DFT results

When the (100) surface of Mg2InBi (Pmmn) (13.3 Å film) is calculated with LDA (remark: doubtful: it includes the strain energy of another functional's geometry), the surface energy is 0.45 J/m2.

We ran PBEsol on rhombohedral Al4 Ca1 Ir2 Rh1 (No. 166) (remark: without LO-TO splitting) and found that its top optical phonon is 353 cm-1.

We ran rVV10 on Pb2Sn2Se3Te (Amm2) (remark: doubtful: the gap is so narrow that the bands may be inverted) and found that its mean electron mass is 0.16 m_e.

When zinc at the gallium position (ZnGa) in hexagonal As3 Ga3 Sc10 (No. 189) (1-in-6 replacement) is calculated with r2SCAN+SOC (remark: doubtful: it includes the strain energy of another functional's geometry), the substitution energy is 1.12 eV.

When a (0001) film of Cr3 N2 (approx. thickness 7 Å, P instead of the outermost N) is calculated with HSE06, the density of states within about 0.2 eV of the Fermi level is 0.846 states/eV per atom.

When the (101) face of tetragonal Ir1 Mg5 Pd4 (No. 123) (9.3 Å thick) is calculated with HSE06, the computed band gap is 0.00 eV.

When neutral palladium on the molybdenum site (PdMo) in tetragonal Mo1 Pd1 Pt6 (No. 123) (32-site supercell, all Δμ = 0 relative to the elemental phases) is calculated with PBEsol (remark: doubtful), the defect formation energy is 1.00 eV.

When monoclinic Al2 Ni3 Pt4 (No. 12) is calculated with r²SCAN, the lattice constant a is 8.063 Å, the lattice constant b is 3.854 Å and the lattice constant c is 7.903 Å.

When the (110) face of tetragonal Ge4 Mn1 Se5 (No. 79) (12.3 Å thick) is calculated with PBEsol, the ionization energy is 4.29 eV.

When the (001) surface of Hf2CuGe2 (C2/m) (8.6 Å film) is calculated with r²SCAN, the density of states within about 0.2 eV of the Fermi level is 0.622 states/eV per atom.

We ran r²SCAN on tetragonal Fe4 Si2 Zr1 (No. 136) (remark: doubtful) and found that its energy of formation is -0.39 eV/atom.

We ran PET-OMAD-S (machine-learned potential) on hexagonal Ga1 Mg2 Ru1 (No. 194) and found that its energy of formation is -0.19 eV/atom.